With DFT (PBEsol), we obtain for the (11-20) surface of FrScSe2 in P63/mmc (4.0 Å film) a conduction band minimum below the vacuum level of 2.51 eV.